Formula, Space group, Method, Result, observed
In2Ga2AsPSb2, Cm, PBEsol, density 5.399 g/cm³; mean distance to the nearest neighbour 2.538 Å; lattice constant a 15.84 Å; lattice constant b 4.251 Å; lattice constant c 7.397 Å; β of the conventional cell 117.4 °, -
TaNb2B2, P4/mbm, PBE, density 10.12 g/cm³; mean distance to the nearest neighbour 2.238 Å; lattice constant a 6.208 Å; lattice constant c 3.307 Å; mean distance from Nb to its 6 nearest neighbours 2.476 Å; mean distance from Ta to its 6 nearest neighbours 2.627 Å, -
Cu6Br2FI3, P31m, PBEsol, density 5.783 g/cm³; mean distance to the nearest neighbour 2.336 Å; lattice constant a 6.950 Å; lattice constant c 6.458 Å; mean distance from Br to its 4 nearest neighbours 2.465 Å; mean distance from F to its 4 nearest neighbours 2.198 Å, -
Ag2CS3, Cmc21, PBE, density 4.389 g/cm³; mean distance to the nearest neighbour 1.985 Å; lattice constant a 10.91 Å; lattice constant b 5.857 Å; lattice constant c 7.674 Å; mean distance from C to its 4 nearest neighbours 2.122 Å, -
Ca2TeSe, P4/mmm, PBEsol, density 4.186 g/cm³; mean distance to the nearest neighbour 3.052 Å; mean distance from Se to its 6 nearest neighbours 3.052 Å; mean distance from Te to its 6 nearest neighbours 3.052 Å, -
Zr6FeTeS, P-6, r2SCAN, density 7.137 g/cm³; mean distance to the nearest neighbour 2.699 Å; lattice constant a 7.623 Å; lattice constant c 3.527 Å; mean distance from Te to its 9 nearest neighbours 3.013 Å; mean distance from S to its 9 nearest neighbours 2.812 Å, -
CoNiPtSi6, Imm2, PBEsol, density 6.488 g/cm³; mean distance to the nearest neighbour 2.325 Å; lattice constant a 3.841 Å; lattice constant b 5.569 Å; lattice constant c 11.52 Å; mean distance from Ni to its 8 nearest neighbours 2.343 Å, -
GeO2, P6422, PBEsol, density 3.526 g/cm³; mean distance to the nearest neighbour 1.736 Å; lattice constant a 5.381 Å; lattice constant c 5.897 Å; mean distance from Ge to its 4 nearest neighbours 1.736 Å, "GeO2 (amorphous, glass): density = 3.65 g/cm³"
W4CrMoN6, P1, PBE, density 13.26 g/cm³; mean distance to the nearest neighbour 2.134 Å; lattice constant a 4.025 Å; lattice constant b 5.713 Å; lattice constant c 6.376 Å; mean distance from Mo to its 6 nearest neighbours 2.208 Å, -
Y2AsPO8, I-4m2, PBEsol, density 4.557 g/cm³; mean distance to the nearest neighbour 1.739 Å; lattice constant a 6.985 Å; lattice constant c 6.149 Å; mean distance from As to its 4 nearest neighbours 1.701 Å; mean distance from P to its 4 nearest neighbours 1.555 Å, -
MgPb2Br6, P-31m, PBEsol, density 5.361 g/cm³; mean distance to the nearest neighbour 2.764 Å; lattice constant a 7.223 Å; lattice constant c 6.295 Å; mean distance from Pb to its 6 nearest neighbours 3.008 Å, -
Fe3Mo, Fm-3m, PBE, density 8.733 g/cm³; mean distance to the nearest neighbour 2.534 Å; lattice constant a 5.852 Å; mean distance from Mo to its 8 nearest neighbours 2.534 Å; mean distance from Fe to its 8 nearest neighbours 2.534 Å, -
HfZrSiGeO8, I-4m2, PBEsol, density 6.085 g/cm³; mean distance to the nearest neighbour 1.772 Å; lattice constant a 6.664 Å; lattice constant c 6.127 Å; mean distance from Si to its 4 nearest neighbours 1.649 Å; mean distance from Ge to its 4 nearest neighbours 1.754 Å, -
BaSr3Si8, R32, PBE, density 3.598 g/cm³; mean distance to the nearest neighbour 2.698 Å; lattice constant a 9.366 Å; lattice constant c 11.39 Å; mean distance from Ba to its 8 nearest neighbours 3.355 Å; mean distance from Sr to its 8 nearest neighbours 3.313 Å, -
Zn6Se2STe3, P31m, PBE, density 5.158 g/cm³; mean distance to the nearest neighbour 2.483 Å; lattice constant a 7.234 Å; lattice constant c 6.857 Å; mean distance from Se to its 4 nearest neighbours 2.540 Å; mean distance from S to its 4 nearest neighbours 2.418 Å, -
Au6CdZrS6, R3, PBEsol, density 8.025 g/cm³; mean distance to the nearest neighbour 2.370 Å; lattice constant a 7.778 Å; lattice constant c 18.70 Å; mean distance from S to its 3 nearest neighbours 2.426 Å, -
Mg2Zn2SnGe3O12, R3, PBE, density 5.549 g/cm³; mean distance to the nearest neighbour 1.950 Å; lattice constant a 5.108 Å; lattice constant c 28.13 Å; mean distance from Sn to its 6 nearest neighbours 2.080 Å; mean distance from Ge to its 6 nearest neighbours 1.945 Å, -
W2CrReO12, I4/mmm, PBE, density 6.139 g/cm³; mean distance to the nearest neighbour 1.864 Å; lattice constant a 7.543 Å; lattice constant c 7.586 Å; mean distance from Re to its 6 nearest neighbours 1.874 Å; mean distance from Cr to its 6 nearest neighbours 1.862 Å, -
La4CrWO12, Amm2, PBEsol, density 5.689 g/cm³; mean distance to the nearest neighbour 2.019 Å; lattice constant a 6.010 Å; lattice constant b 6.013 Å; lattice constant c 15.89 Å; mean distance from Cr to its 4 nearest neighbours 1.648 Å, -
Ge4S2TeSe, Pc, rev-vdW-DF2, density 4.936 g/cm³; mean distance to the nearest neighbour 2.527 Å; lattice constant a 5.910 Å; lattice constant b 10.94 Å; lattice constant c 5.903 Å; β of the conventional cell 98.16 °, -
Cs2SnPbI6, P4/mmm, PBEsol, density 4.690 g/cm³; mean distance to the nearest neighbour 3.347 Å; mean distance from Sn to its 6 nearest neighbours 3.085 Å; mean distance from Pb to its 6 nearest neighbours 3.126 Å, -
Zn6P3I2Br, P31m, r2SCAN, density 4.434 g/cm³; mean distance to the nearest neighbour 2.389 Å; lattice constant a 6.972 Å; lattice constant c 7.286 Å; mean distance from I to its 3 nearest neighbours 2.787 Å; mean distance from Br to its 3 nearest neighbours 2.624 Å, -
Hf2SiGeO8, Cm, PBE, density 3.062 g/cm³; mean distance to the nearest neighbour 1.760 Å; lattice constant a 14.81 Å; lattice constant b 5.743 Å; lattice constant c 10.28 Å; β of the conventional cell 133.4 °, -
CoAu, P4/mmm, PBEsol, density 15.37 g/cm³; mean distance to the nearest neighbour 2.679 Å; mean distance from Au to its 12 nearest neighbours 2.695 Å; mean distance from Co to its 12 nearest neighbours 2.695 Å, -
LiSbTiSnO6, R3, PBE, density 5.345 g/cm³; mean distance to the nearest neighbour 2.029 Å; lattice constant a 5.483 Å; lattice constant c 14.01 Å; mean distance from Sn to its 6 nearest neighbours 2.103 Å; mean distance from Ti to its 6 nearest neighbours 1.996 Å, -
BiSbAs2SeTe5, Cm, PBE+D3(BJ), density 6.759 g/cm³; mean distance to the nearest neighbour 2.846 Å; lattice constant a 19.84 Å; lattice constant b 4.147 Å; lattice constant c 7.192 Å; β of the conventional cell 96.16 °, -
MgHfO3, R3c, r2SCAN, density 7.407 g/cm³; lattice constant a 5.245 Å; lattice constant c 14.16 Å; mean distance from Mg to its 3 nearest neighbours 2.043 Å, -
Al2B2P3N, Pm, PBEsol, density 2.804 g/cm³; mean distance to the nearest neighbour 1.882 Å; lattice constant a 5.441 Å; lattice constant b 3.302 Å; lattice constant c 6.016 Å; β of the conventional cell 90.26 °, -
AgAu, P4/mmm, PBEsol, density 15.12 g/cm³; mean distance to the nearest neighbour 2.850 Å; mean distance from Ag to its 12 nearest neighbours 2.872 Å; mean distance from Au to its 12 nearest neighbours 2.872 Å, -
Nb5W3Se8S8, P1, PBE+D3(BJ), density 6.736 g/cm³; mean distance to the nearest neighbour 2.464 Å; lattice constant a 6.613 Å; lattice constant b 6.614 Å; lattice constant c 12.71 Å; mean distance from W to its 6 nearest neighbours 2.483 Å, -
Na10In2Se3S5, P1, PBEsol, density 2.954 g/cm³; mean distance to the nearest neighbour 2.646 Å; lattice constant a 6.784 Å; lattice constant b 7.917 Å; lattice constant c 8.968 Å; mean distance from S to its 6 nearest neighbours 2.778 Å, -
In2GaAlN4, Cm, LDA, density 6.218 g/cm³; mean distance to the nearest neighbour 1.958 Å; lattice constant a 12.14 Å; lattice constant b 3.300 Å; lattice constant c 5.757 Å; β of the conventional cell 117.7 °, -